- wurtzite AlN in P63mc, Zr on Al's site next to interstitial H, charge -1, Cs symmetry: DFT-r2SCAN mean separation of the defect's hydrogen atom from 2 neighbouring aluminum atoms 1.770 Å, net μ_spin 1 μB